First-principles data

1. α-cristobalite SiO2(101) with 4.9 single silanols per nm², O atom (in Cl3MoO; bonded to Mo) of the adsorbed product of the step O-H* + MoOCl4 → O-MoOCl3* + HCl, coverage 0.61 per nm²: r²SCAN ΔSCF on r²SCAN+rVV10 geometries (remark: not checked against measurements; the product may have lower forms; less sure, as electrons probably drifted into a level that the hole pulls down) core-level O 1s binding-energy shift (relative to O bonded to Mo in gaseous MoOCl4) -0.68 eV, final-state (screening) part of the O 1s shift (relative to O bonded to Mo in gaseous MoOCl4) -0.72 eV